Task: estimate the r2SCAN result for tetragonal KNaNdTaO5 [P4/nmm, #129].
Answer: conduction-band effective mass parallel to the ab plane 0.76 m0 and electron effective mass along c 1.5 m0

Q: What does r²SCAN+rVV10 shifted to the HSE06 gap give for triclinic C16H20O [P-1, #2]?
A: The lowest photon energy with direct absorption coefficient α_dir ≥ 1 μm⁻¹ is 5.28 eV, the calculated optical absorption onset relative to E_g is 0.02 eV, the lowest photon energy with direct absorption coefficient α_dir ≥ 10 μm⁻¹ is 5.48 eV, the 589 nm absorption coefficient due to k-conserving transitions is 0.00 per μm and the maximum theoretical PV efficiency for a 0.5-micrometer-thick absorber (direct absorption only) is 0.0 %.